Computed values

Formula & Space group & Case & Method & Remark & Result \\
\hline
monoclinic Au$_{2}$ZnSiSe$_{2}$Te$_{2}$ & C2 & - & HSE06 hybrid DFT & - & computed minimum direct band gap 1.514 eV; direction-averaged hole mass m$_{h}$ (harmonic mean) 0.967 mₑ \\
cubic MnAg$_{3}$ & Pm$\bar{3}$m & - & revTPSS & not the ground state & total magnetic moment per atom 1.1 μB per atom \\
tetragonal AgCd$_{2}$InS$_{4}$ & I$\bar{4}$2m & - & DFT (PBEsol) & - & computed VBM–CBM gap 0.6 eV \\
CuV2O6 & P-1 & -2.4% biaxial strain in the (001) plane & DFT (PBEsol) & - & total magnetic moment per atom 0.1 μB per atom \\
NiAg7 & Fm-3m & - & DFT (PBEsol) & - & bulk modulus B 128 GPa \\
hexagonal MgZrNi & P$\bar{6}$2m & - & DFT (PBEsol) & - & second-order elastic constant C$_{33}$ 124.2 GPa; second-order elastic constant C$_{44}$ 55.48 GPa; isotropic Poisson ratio (VRH) 0.377; speed of sound (longitudinal, polycrystalline) 5.075 km/s; polycrystalline shear wave velocity 2.259 km/s; θ$_{D}$ from elastic constants 296.0 K \\
monoclinic Mn$_{2}$Au$_{4}$Ag$_{3}$ & C2/m & - & PET-OMat-S (machine-learned potential) & - & bulk modulus B 106 GPa \\
trigonal ZrI$_{2}$ (zirconium diiodide) & P$\bar{3}$m1 & - & PET-MAD-S 1.6 (machine-learned potential) & doubtful: it includes the strain energy of another functional's geometry & energy difference ΔE with respect to the R3m phase 99.58 meV/atom \\